- F adatom on Ru(0001) already carrying 3.9 C atoms/nm², 1.02 nm² cell: rev-vdW-DF2 (remark: the search may have missed a lower arrangement of the layer) shortest bond from adsorbate F to surface Ru 2.20 Å